Calculated properties

- YAlSi (110) surface (#63), t_film = 3.7 Å: GGA-PBE surface formation energy 1.4 J/m^2
- TiAl (11-20) surface (#187), t_film = 8.5 Å: EAM (force field) surface formation energy 1.3 J/m^2
- ScGaN2 (11-20) surface (#156), t_film = 6.7 Å: DFT-LDA (remark: doubtful: it includes the strain energy of another functional's geometry) surface formation energy 1.7 J/m^2
- ZrMoN2 (P-6m2), (11-20) surface, 4.4 Å film: DFT-LDA (remark: doubtful: it includes the strain energy of another functional's geometry) surface formation energy 2.7 J/m^2
- Pd4S (P-421c), (100) surface, 7.6 Å film: MACE-MPA-0 (machine-learned potential) surface formation energy 1.3 J/m^2
- LaSH (100) surface (#129), t_film = 12.2 Å: PET-OMat-S (machine-learned potential) surface formation energy 0.9 J/m^2
- CsMgCl3 (10-10) surface (#194), t_film = 18.7 Å: GGA-PBEsol surface formation energy 0.1 J/m^2
- vacancy-ordered double perovskite Cs2SnCl6 (110) surface (#225), t_film = 7.3 Å: vdW-DF-cx (remark: doubtful: it includes the strain energy of another functional's geometry) surface formation energy 0.2 J/m^2
- GaAlSb2 (11-20) surface (#160), t_film = 8.7 Å: LAK (remark: doubtful: it includes the strain energy of another functional's geometry) surface formation energy 0.6 J/m^2
- theta-Al2Cu (101) surface, t_film = 7.5 Å: optB88-vdW surface formation energy 1.1 J/m^2
- Na3Li3Sb2 (P3m1), (11-20) surface, 10.1 Å film: MACE-MPA-0 (machine-learned potential) surface formation energy 0.3 J/m^2
- Ag2Se (100) surface (#63), t_film = 4.5 Å: LAK (remark: doubtful: it includes the strain energy of another functional's geometry) surface formation energy 0.2 J/m^2
- Ag2CO3 (P21/m), (001) surface, 5.0 Å film: SevenNet-l3i5+D3(BJ) (machine-learned potential) surface formation energy 0.5 J/m^2
- Rb2Pd3Se4 (010) surface (#70), t_film = 11.3 Å: r²SCAN surface formation energy 0.8 J/m^2
- SnGeSeTe (R3m), (11-20) surface, 6.3 Å film: GGA-PBEsol surface formation energy 0.4 J/m^2
- HgZnO2 (P3m1), (11-20) surface, 5.0 Å film: PBE+D3 (remark: doubtful: it includes the strain energy of another functional's geometry) surface formation energy 0.9 J/m^2
- Mg3ZnO4 (11-20) surface (#166), t_film = 4.5 Å: r²SCAN (remark: doubtful: it includes the strain energy of another functional's geometry) surface formation energy 2.4 J/m^2
- paratellurite (TeO2), (001) surface, t_film = 5.6 Å: PET-OMat-S (machine-learned potential) surface formation energy 0.8 J/m^2
- MgZnS2 (11-20) surface (#160), t_film = 7.8 Å: GGA-PBE (remark: doubtful: it includes the strain energy of another functional's geometry) surface formation energy 0.5 J/m^2
- Au3AgIn (P3m1), (11-20) surface, 6.9 Å film: DFT-LDA (remark: doubtful: it includes the strain energy of another functional's geometry) surface formation energy 1.1 J/m^2
- B2 RuAl (110) surface (#221), t_film = 10.5 Å: r²SCAN (remark: doubtful: it includes the strain energy of another functional's geometry) surface formation energy 2.4 J/m^2
- wurtzite AlP (P63mc), (11-20) surface, 15.5 Å film: PBEsol+D3(BJ) (remark: doubtful: it includes the strain energy of another functional's geometry) surface formation energy 1.2 J/m^2
- Au (111) surface (#229), t_film = 3.7 Å: GGA-PBE (remark: doubtful: it includes the strain energy of another functional's geometry) surface formation energy 0.9 J/m^2 [experiment: Au (Fm-3m): mean surface energy = 1.41 J/m² (at melting point, in vacuum, zero creep)]
- RuNiSi4 (11-20) surface (#166), t_film = 3.9 Å: MACE-MPA-0 (machine-learned potential) surface formation energy 1.3 J/m^2
- MoRu (11-20) surface (#187), t_film = 6.9 Å: GGA-PBE surface formation energy 2.7 J/m^2
- Mo3InSe3 (0001) surface (#176), t_film = 8.9 Å: CHGNet 0.3.0 (machine-learned potential) surface formation energy 0.5 J/m^2
- CuSe2 (010) surface (#58), t_film = 9.2 Å: PET-OMat-S (machine-learned potential) surface formation energy 0.1 J/m^2
- Heusler FeCo2Si (110) surface, t_film = 3.9 Å: GGA-PBEsol surface formation energy 2.3 J/m^2
- Ta2AsP (11-20) surface (#187), t_film = 5.0 Å: PET-OMat-S (machine-learned potential) surface formation energy 1.8 J/m^2
- La2CoNi (11-20) surface (#160), t_film = 6.0 Å: PET-OMat-S (machine-learned potential) (remark: doubtful: the cell's symmetry or starting geometry may have kept it from a lower structure) surface formation energy 0.9 J/m^2
- Al6As5P (10-10) surface (#157), t_film = 12.1 Å: GGA-PBE surface formation energy 0.7 J/m^2
- Al2S3 (0001) surface (#167), t_film = 8.2 Å: r²SCAN (remark: doubtful: it includes the strain energy of another functional's geometry) surface formation energy 0.1 J/m^2